First-principles data

With HSE12s, we obtain for YAgAl (P-6m2) a near-Fermi-level density of states (DOS, window half-width ≈ 0.2 eV) of 0.355 states/eV per atom and a total energy with respect to the Imm2 structure of 17.85 meV atom⁻¹.

With GGA-PBEsol, we obtain for ZrLi<sub>2</sub>Rb<sub>2</sub>S<sub>4</sub> (C222) (remark: without LO-TO splitting) a top zone-centre optical mode of 466 cm⁻¹.

With MACE-MPA-0 (machine-learned potential), we obtain for InZr<sub>3</sub> (P6<sub>3</sub>/mmc) a ΔH<sub>f</sub> of -0.24 eV atom⁻¹.

Calculations on C<sub>52</sub>H<sub>62</sub>Si<sub>2</sub> (P-1) (pressure: 3 GPa) with HSE06+D3(BJ) yield a calculated VBM–CBM gap of 0.77 eV.